Calculated properties

compound & symmetry & case & measured & theory & remark & result \\
\hline
Cd$_{2}$Si$_{2}$As$_{3}$I$_{3}$ & Cm, #8 & - & - & DFT (PBEsol) & doubtful: it includes the strain energy of another functional's geometry & enthalpy of formation -0.15 eV/atom \\
Ti$_{3}$SiO$_{4}$ & Imm2, #44 & - & - & DFT (r2SCAN) & - & DOS near E$_{F}$ (about ±0.2 eV) 0.362 states/eV per atom \\
In$_{6}$Au$_{4}$Rb & P$\bar{6}$m2, #187 & - & - & DFT (LDA) & - & DOS near E$_{F}$ (about ±0.4 eV) 0.338 states/eV per atom \\
MgSn5O6 & P4mm & -1.5% biaxial strain in the (001) plane & - & PBE+D3(BJ) & doubtful: the gap is so narrow that the bands may be inverted & harmonic average of the effective mass of holes over crystal directions 1.137 m0 \\
Cd$_{2}$SSe & P$\bar{4}$m2, #115 & +3% (001) biaxial strain, out-of-plane dimension fixed & - & DFT (PBEsol) & without LO-TO splitting & highest optical phonon frequency at Γ 226 cm⁻¹ \\
GaIn & Aem2, #39 & uniaxially strained by +2.4% along [001] & - & DFT (r2SCAN) & - & calculated E$_{gap}$ 0.00 eV \\
VMgSrO$_{4}$ & I4mm, #107 & at p = 15 GPa & - & DFT (r2SCAN) & - & DOS near E$_{F}$ (about ±0.2 eV) 0.262 states/eV per atom; spin polarization near E$_{F}$ 86.91 %; largest single-site spin moment (m$_{max}$) 0.714 μB \\
AlGaAsSb & Pmm2, #25 & - & - & WC & doubtful: it includes the strain energy of another functional's geometry & enthalpy of formation -0.22 eV/atom \\
CdPbS$_{2}$ & P3m1, #156 & at p = 1 GPa & - & hybrid DFT (HSE06) & - & calculated E$_{gap}$ 1.85 eV \\
WCaBa$_{2}$S$_{6}$ & I4/m, #87 & -2% equibiaxial strain in (001) & - & DFT (PBE) & - & elastic strain energy 5.928 meV atom⁻¹; average in-plane stress (tensile positive) -1.921 GPa \\
Sn$_{2}$SSe$_{2}$Te & P3m1, #156 & +1% equibiaxial strain in (0001) & - & PBE+D3(BJ) & - & mean atomic volume 25.9 Å³ per atom \\
NbHfCaKO$_{6}$ & F$\bar{4}$3m, #216 & - & - & DFT (PBEsol) & doubtful & harmonic average of the effective mass of holes over crystal directions 1.370 m0 \\
ReWS$_{3}$Se & P3m1, #156 & - & - & PBE+D3(BJ) & - & mean atomic volume 18.0 Å³ per atom \\
ZrHf$_{4}$S$_{10}$ & - & nanosheet, uniaxial strain ε$_{yy}$ = +3%, y in-plane and ⊥ shortest lattice vector & - & PET-MAD-S 1.6 (machine-learned potential) & - & elastic strain energy 7.653 meV atom⁻¹; uniaxial stress (tension positive) 2.089 N/m \\
pyrite-type stannic oxide & - & - & SnO2 (tetragonal, P42/mnm): formation enthalpy = -580.7 kJ/mol (298 K) & DFT (PBE) & - & enthalpy of formation -1.54 eV/atom \\
tin(IV) selenide & - & nanosheet & - & hybrid DFT (HSE06) & - & electron affinity (EA) 5.05 eV \\
InAg$_{3}$Au & R3m, #160 & +3% (0001) biaxial strain, out-of-plane dimension fixed & - & PET-OMAD-S (machine-learned potential) & - & elastic strain energy 18.53 meV atom⁻¹; average in-plane stress (tensile positive) 5.213 GPa \\
AuFeOS & Cmme & - & - & DFT (r2SCAN) & - & calculated E$_{gap}$ 0.00 eV \\
NbMo3S7Se & Pm & - & - & rev-vdW-DF2 & - & DOS near E$_{F}$ (about ±0.4 eV) 0.309 states/eV per atom \\
cubic barium tin oxide & Pm$\bar{3}$m, #221 & -1% equibiaxial strain in (111) & - & DFT (PBEsol) & - & elastic strain energy 2.962 meV atom⁻¹; average in-plane stress (tensile positive) -3.266 GPa \\
Al$_{2}$Rh & P4/mmm, #123 & - & - & rev-vdW-DF2 & - & DOS near E$_{F}$ (about ±0.2 eV) 0.405 states/eV per atom; average v$_{F}$ 7.274 10⁵ m/s \\
wurtzite gallium(III) phosphide & - & +1.6% (10$\bar{1}$0) biaxial strain, out-of-plane dimension fixed & unstrained GaP (F-43m): hole mass = 0.67 m_e (300 K) & DFT (PBEsol) & - & harmonic average of the effective mass of holes over crystal directions 0.222 m0; elastic strain energy 6.540 meV atom⁻¹; average in-plane stress (tensile positive) 3.156 GPa \\
Sn$_{4}$PbSe$_{5}$ & I4/mmm, #139 & [100] axis strained by +2.4%, remaining dimensions unchanged & - & DFT (PBE) & - & average nearest-neighbour interatomic distance 3.016 angstrom; d$_{min}$(Se–first shell) 2.992 angstrom; maximum first-shell Se–neighbour separation r$_{max}$ 3.106 angstrom \\
Al$_{5}$P$_{2}$As$_{3}$ & R3m, #160 & - & - & PBE+D3 & - & calculated E$_{gap}$ 1.41 eV \\